Computed values

| Compound | System | Method | Remark | Result |
|---|---|---|---|---|
| CH3CH* → CH3* + CH* on Ir(100) | - | harmonic transition-state theory on rev-vdW-DF2 | this method missed its lab check on barriers | log10 of the forward rate constant in s⁻¹ (200 °C) 1.0; log10 of the forward rate constant in s⁻¹ (300 °C) 3.1; log10 of the forward rate constant in s⁻¹ (400 °C) 4.6; log10 of the backward rate constant in s⁻¹ (300 °C, per site at unit coverages) -2.2 |
| reaction Rh(cyclo[CH2CH2CHCHCH2CHCHCH])(EtCp)* → Rh(EtCp)* + cyclo[CH2CH2CHCHCH2CHCHCH]* on Rh(111) | - | harmonic transition-state theory on RPBE//rev-vdW-DF2 | an adsorbate's ring lies on the surface, and has nearly left its metal; DFT didn't follow the whole path | log10 of the forward rate constant in s⁻¹ (200 °C) 0.1; log10 of the forward rate constant in s⁻¹ (300 °C) 2.3; log10 of the forward rate constant in s⁻¹ (400 °C) 3.9 |
| reaction Ru(cymene)(tmm)* → Ru(cyclo[C(CH(CH3)2)CHCHC(CH2)CHCH])(tmm)* + H* on Ru(0001) precovered with 7.5 O per nm² | 1.59 nm² cell, cymene: p-cymene, tmm: trimethylenemethane | harmonic transition-state theory on RPBE//rev-vdW-DF2 | the barrier may be too high, as the path starts above the reactants' lowest state; may be too fast, as any rise to the separated fragments isn't counted; the reactant is unbound in this method, so this means little | log10 of the forward rate constant in s⁻¹ (200 °C) -5.1; log10 of the forward rate constant in s⁻¹ (300 °C) -2.2; log10 of the forward rate constant in s⁻¹ (400 °C) -0.1 |